* K2AlF5·H2O [Cmcm], F vacancy, site 8e at 0.2 0 0: HSE06 hybrid DFT (1+/0) thermodynamic transition level above the valence band edge 6.48 eV, donor ionization energy (1+/0) 1.87 eV, acceptor ionization energy (0/1-) 7.38 eV, (0/1-) thermodynamic transition level below the conduction band edge 0.98 eV